Crystal  Space group  Case  Theory  Phonon frequency at 50% of cumulative κ_lat (grain size 100 nm) [cm-1]  Phonon frequency at 90% of cumulative κ_lat (grain size 100 nm) [cm-1]
KNpN2  C2/m  calculated at 600 K  r2SCAN  86  332